Simulation summary

Crystal  Symmetry  Method  Remark  Formation energy [eV per atom]  lab value
Rb2CuPo2  Ibam  PBEsol  -  -0.45  -
CuCo2Sn2  Pmma, orthorhombic  LDA  doubtful: it includes the strain energy of another functional's geometry  -0.07  -
ordered LiMg0.5Cd0.5Bi  P-4m2, tetragonal  MACE-MPA-0+D3(BJ) (machine-learned potential)  -  -0.30  -
Ba2SnSeS6  Pmn21  r²SCAN  -  -1.07  -
NbNi3Ge2  P63/mmc  MS2  doubtful: it includes the strain energy of another functional's geometry  -0.39  -
Na2SnH5F  I4mm  r²SCAN  -  -0.43  -
BaCu4Se3  Cmcm, orthorhombic  r²SCAN  -  -0.72  -
LaZnGa2  Cmcm, orthorhombic  PBEsol  -  -0.51  -
FePdSe4  R-3, rhombohedral  HSE06  doubtful: it includes the strain energy of another functional's geometry  -0.18  -
Zr2TaTe6  C2/m  vdW-DF3-opt1  doubtful: it includes the strain energy of another functional's geometry  -0.69  -
Pt3GeS4  Pmm2, orthorhombic  SevenNet-l3i5 (machine-learned potential)  doubtful: it relaxed to a cell whose proportions differ from the given one's by over 8%  -0.07  -
ordered Mg0.4Zn0.6S0.8Se0.2  Imm2, orthorhombic  LDA  doubtful: it includes the strain energy of another functional's geometry  -1.12  -
W2MoCo2Si4  P3m1, trigonal  PBEsol  -  -0.08  -
MoPd3  P63/mmc  HSE06  -  -0.02  -
HfClI3  P63mc, hexagonal  r2SCAN-L  doubtful: it includes the strain energy of another functional's geometry  -1.34  -
C3Se8  P-1, triclinic  r2SCAN+D3(BJ)  -  0.36  -
CuAuNiSn2  P3m1, trigonal  PBEsol  -  -0.18  -
NaSc2AsO6  R3  SevenNet-0 (machine-learned potential)  -  -2.51  -
ordered SnSe1.5Te0.5  R3m, rhombohedral  r2SCAN+rVV10  -  -0.13  -
sodium orthoantimonate  I-43m, cubic  PBEsol  -  -1.52  Na3SbO4 (phase not stated): formation enthalpy -352 kcal/mol (298 K)
Co2AlSn2  P-3m1, trigonal  PBEsol  -  -0.25  -
SnCd4SSe4  R3m, rhombohedral  rev-vdW-DF2  -  -0.52  -
Cs2LiCoI6  P-3m1, trigonal  PBEsol  -  -1.10  -
WCo4Ga3  P4/mmm  HSE06  doubtful: a missing or small moment may come from starting with too little spin, or none  0.07  -